DFT results

According to r2SCAN, triclinic CaZnSi₃O₈ (P1̄, #2) has a quadrupole coupling size (Zn) of 16.0 MHz and a highest NQR line (Zn) of 4.33 MHz.

At the r2SCAN level, monoclinic Rb₂BaZn₂O₄ (C2/m, #12) shows a quadrupole coupling size (Ba) of 119 MHz, a highest NQR line (Ba) of 68.2 MHz, a field gradient Vzz (Zn) of -12.7 ×10²¹ V/m², a field gradient's asymmetry (Zn) of 0.27, a quadrupole coupling size (Zn) of 37.4 MHz and a highest NQR line (Zn) of 11.1 MHz.

At the r2SCAN+U level, tetragonal CuSO₄ (P4̄2c, #112) shows a quadrupole coupling size (S) of 3.30 MHz, a highest NQR line (S) of 1.69 MHz, a field gradient Vzz (O) of 13.5 ×10²¹ V/m², a field gradient's asymmetry (O) of 0.42, a quadrupole coupling size (O) of 8.37 MHz and a highest NQR line (O) of 2.43 MHz.

At the r2SCAN level, Sr2Ni3CuSn4 (P-4m2) shows a quadrupole coupling size (Cu) of 6.04 MHz and a highest NQR line (Cu) of 3.02 MHz.